{"formula": "RuAl2", "sg": "I4/mmm", "case": "neutral Ru-on-Al antisite, 27-atom cell, Al-rich", "xc": "optB88-vdW", "E_form [eV]": 3.75}
{"formula": "ordered Cd0.25Zn0.75O", "sg": "P3m1, no. 156", "case": "neutral vacancy on the oxygen sublattice (site 3 of 4), 32-site supercell, all Δμ = 0 relative to the elemental phases", "xc": "MACE-MPA-0 (machine-learned potential)", "E_form [eV]": 2.41}
{"formula": "Sn2GeSi7", "sg": "Imm2", "case": "neutral Si vacancy (site 4 of 7), 30-atom cell, from the pure elements", "xc": "PET-MAD-S 1.6 (machine-learned potential)", "E_form [eV]": 2.20}
{"formula": "CsCl-type HgLi", "sg": "Pm-3m, no. 221", "case": "neutral vacancy on the lithium sublattice, supercell size: 32 atoms, chemical potential limit: Li-rich", "xc": "DFT (r2SCAN)", "E_form [eV]": 1.04}
{"formula": "BaSrSi4", "sg": "P2/m", "case": "neutral Ba vacancy, 24-atom cell, from the pure elements", "xc": "DFT (PBEsol)", "E_form [eV]": 2.81}
{"formula": "C2SiTi", "sg": "P3m1, no. 156", "case": "neutral carbon-on-silicon antisite (site 2 of 4), 48-site supercell, all Δμ = 0 relative to the elemental phases", "xc": "PET-OMat-S (machine-learned potential)", "E_form [eV]": 4.17}
{"formula": "B1 zinc(II) oxide", "case": "neutral vacancy on the zinc sublattice, supercell size: 32 atoms, chemical potential limit: Zn-rich", "xc": "PET-OMat-S (machine-learned potential)", "E_form [eV]": 3.46}
{"formula": "rock-salt SnSe", "sg": "Fm-3m", "case": "neutral Se vacancy, 32-atom cell, Sn-rich", "xc": "MACE-MPA-0 (machine-learned potential)", "E_form [eV]": 0.95}
{"formula": "CdTe (cadmium(II) telluride)", "sg": "P3m1, no. 156", "case": "neutral vacancy on the cadmium sublattice, supercell size: 36 atoms, chemical potential limit: Cd-rich", "xc": "revPBE+D3(BJ)", "remark": "doubtful: it includes the strain energy of another functional's geometry", "E_form [eV]": 2.39}
{"formula": "Al3Cu2", "sg": "P-3m1, no. 164", "case": "neutral vacancy on the copper sublattice, supercell size: 30 atoms, chemical potential limit: Cu-rich", "xc": "DFT (PBE)", "E_form [eV]": 0.59}
{"formula": "NiPd2PtSi4", "sg": "Pm, no. 6", "case": "neutral palladium-on-platinum antisite (site 2 of 2), 32-site supercell, all Δμ = 0 relative to the elemental phases", "xc": "optB88-vdW", "remark": "doubtful: it includes the strain energy of another functional's geometry", "E_form [eV]": 0.26}
{"formula": "HfZrN2", "sg": "P4/nmm", "case": "neutral Zr vacancy, 32-atom cell, from the pure elements", "xc": "PET-OMAD-S (machine-learned potential)", "E_form [eV]": 3.13}